- Cl at the [1-10]-tilt Σ11 (113) symmetric grain boundary in fcc Cu, segregant areal density 1.18 nm^-2: DFT-PBEsol (remark: the same calculation in r2SCAN missed its lab check) segregation energy at the most favorable segregation site, referenced to the lowest-energy bulk Cu site (negative means segregation is favorable) -0.46 eV
- S diffusion along the coincidence interface of Cu(111) with β-Si3N4(0001), 9:1 surface unit cells, twist angle 0°, in-plane strain in Si3N4 of -0.3% and -0.3%: DFT-PBEsol (remark: the same calculation in r2SCAN missed its lab check; an idealized interface) segregation energy from the energetically most favorable site in bulk copper (negative if exothermic) -0.56 eV